Calculated properties

Crystal, Space group, Theory, Mean Bader atomic volume of vanadium [Å3], Mean Bader atomic volume of zinc [Å3]
V-Zn compound VZn₈, "I4/mmm, no. 139", r2SCAN meta-GGA, 12.3, 14.4